## intermetallic Ti3IrRhIn3 [P3, trigonal], Ru-on-Rh substitution (Ru_Rh), site fraction 1/6
r2SCAN results
substitution energy: 0.4 eV

## intermetallic NiPt2AgCu4 [Pmm2, orthorhombic]
HSE06 results
formation energy: 0.0 eV per atom

## intermetallic PdNi2 [Immm, orthorhombic], (100) slab, 5.2 Å thick film
PBEsol results
density of states within about 0.2 eV of the Fermi level: 1.969 states/eV per atom
spin polarisation near the Fermi level: -83.91 %
largest spin moment on one atom: 0.821 μB

## α-UO3 [P-3m1, trigonal]
PBEsol results
lattice constant a: 3.762 Å
lattice constant c: 4.115 Å
expt.: a = 3.963, c = 4.16 Å (UO3(I), hexagonal, X-ray diffraction)

## calcium aluminum tantalum oxide Ca2AlTaO6 [P21/c, monoclinic], (010) slab, 10.8 Å thick film
r2SCAN results
calculated band gap: 3.9 eV

## In3AlNP3 [Cm], neutral P vacancy (site 6 of 6), 48-atom cell, from the pure elements
r²SCAN+rVV10 results
remark: doubtful: it includes the strain energy of another functional's geometry
formation energy: 2.2 eV

## mercury lead bromide HgPb2Br4 [C2/m, monoclinic], (001) slab, 21.7 Å thick film
HSE06 results
calculated band gap: 2.6 eV

## lanthanum indium zinc telluride LaInZnTe3 [Cmcm, orthorhombic], Bi-on-Zn substitution (Bi_Zn), site fraction 1/6
r2SCAN results
mean distance from the doped site to its 4 nearest neighbours: 3.174 Å
change in volume per atom: -0.031 %

## strontium lutetium niobium oxide Sr2LuNbO6 [P21/c, monoclinic], (010) slab, 5.8 Å thick film
PBEsol results
ionization potential: 4.8 eV

## Zn7S4Te3 [R3m, rhombohedral], Se-on-Te substitution (Se_Te) (site 1 of 3), site fraction 1/9
r2SCAN results
lattice constant a: 4.022 Å
lattice constant c: 68.92 Å
mean distance from the doped site to its 4 nearest neighbours: 2.435 Å
change in volume per atom: -1.204 %

## zirconium tantalum silicide ZrTa2Si2 [P4/mbm, tetragonal], (100) slab, 10.3 Å thick film
MACE-MPA-0 (machine-learned potential) results
surface energy: 2.3 J/m²

## intermetallic Y3Sn7 [Cmmm, orthorhombic], (100) slab, 8.7 Å thick film
r²SCAN+SOC results
density of states within about 0.2 eV of the Fermi level: 0.335 states/eV per atom

## CsBiN [C2/m], (110) surface, 9.2 Å film
LDA results
remark: doubtful: it includes the strain energy of another functional's geometry
surface energy: 0.3 J/m²

## Ba8Pt3Pd2 [C2/m], (110) surface, 22.9 Å film
HISS results
remark: doubtful: it includes the strain energy of another functional's geometry
surface energy: 0.4 J/m²

## intermetallic CoPt3 [P4/mmm, tetragonal], (110) slab, 5.8 Å thick film
r2SCAN results
work function: 5.3 eV

## intermetallic Ti2Ir2Sn [P4/mbm, tetragonal], neutral Ti vacancy (V_Ti), supercell of 30 atoms
PBEsol results
density of states within about 0.4 eV of the Fermi level: 0.583 states/eV per atom